HgZnTe₂(100) slab in No. 33, t_film = 11.5 Å by HISS => calculated minimum vertical band gap 1.930 eV
CdIn₅Al₂Sb₈ in No. 5, short dopant–dopant distance by r²SCAN+rVV10+SOC (remark: doubtful: it includes the strain energy of another functional's geometry) => E_int of the pair (< 0 for attraction) 0.178 eV
LiZn₂GaSe₄ in No. 121, substitutional Sn on the Ga site (Sn_Ga), 1-in-4 replacement by r²SCAN+D3(BJ) (remark: doubtful) => net spin magnetization integrated over the cell 0.111 μ_B, highest spin magnetic moment among all atomic sites 0.021 μ_B
Mn3B2O6 in Pnnm, F substituting for O (site 2 of 2), 1 in 24 by HSE06 hybrid DFT (remark: not the ground state) => lattice parameter a 4.661 angstrom, b 5.712 angstrom, c-axis length 8.787 angstrom, avg. dopant–NN distance 1.411 angstrom, volume change per atom 1.400 %
La3In2Ga2 in C2/m, (010) surface, 10.4 Å film by DFT (PBEsol) => work function φ 3.14 eV
Co₂AlGe₂ in No. 164 by PBEsol+DMFT => calculated band gap 0.00 eV
CuAlGe in F-43m, (110) surface, 6.1 Å film by HSE06 hybrid DFT (remark: doubtful: it includes the strain energy of another functional's geometry) => surface energy 1.05 J m⁻²
Ge2Bi2Se5 in Cm, (010) surface, 11.5 Å film by r²SCAN+rVV10 => calculated band gap 1.00 eV
Zr2TiMo3N6 in P312, neutral Ti-on-Mo antisite (site 1 of 3), 36-atom cell, from the pure elements by HSE06 hybrid DFT (remark: doubtful: it includes the strain energy of another functional's geometry) => formation enthalpy -2.61 eV
HfPdSi in Pnma, neutral Si-on-Pd antisite, 24-atom cell, from the pure elements by DFT (PBEsol) => formation enthalpy 1.78 eV
Ag₄Zn₂Al in No. 65, neutral interstitial Ag (Agᵢ), simulation box of 28 atoms by r2SCAN meta-GGA (remark: doubtful: the cells may differ in a second way, such as a distortion that only some of them made, so their differences needn't come from the stated change) => mean density of states in a window of roughly ±0.4 eV centred on E_F 0.246 states/eV per atom
PdCuTe₄ in No. 10 by vdW-DF3-opt2 => mean density of states in a window of roughly ±0.4 eV centred on E_F 0.535 states/eV per atom
Pb₃Cd₅S₆Te₂ in No. 8, substitutional As on the S site (As_S) (site 2 of 6), 1-in-12 replacement by r2SCAN meta-GGA => energy of substitution 2.10 eV
Zr₄Zn₂In₅ in No. 10, substitutional Hg on the Zn site (Hg_Zn), Hg doping level: 16.7% by DFT (PBEsol) => mean density of states in a window of roughly ±0.4 eV centred on E_F 0.492 states/eV per atom
HfZr2Fe7Co2 in C2 by DFT (PBEsol) => magnetization M 0.83 μB/atom
Hg₂NbF₆ in No. 162 by r²SCAN+D3(BJ)-ATM => average volume per atom 16.4 Å³/atom